Computed values

Calculations on the reaction O-H* + SiH2Cl2 → O-SiH2Cl* + HCl (first ligand exchange) on hydroxylated monoclinic ZrO2(-111) with 4.5×10¹⁴ cm⁻² bridging OH groups (1.33 nm² slab cell) with r²SCAN+rVV10 (remark: the saddle covers only part of the step) yield a H-Cl distance at the transition state (a bond that the reaction forms) of 2.09 Å, a Si-O distance at the transition state (a bond that the reaction forms) of 1.69 Å, a O-H distance at the transition state (a bond that the reaction breaks) of 0.99 Å, a Si-Cl distance at the transition state (a bond that the reaction breaks) of 2.74 Å and a lower bound on the transition state's imaginary frequency of 101 cm-1.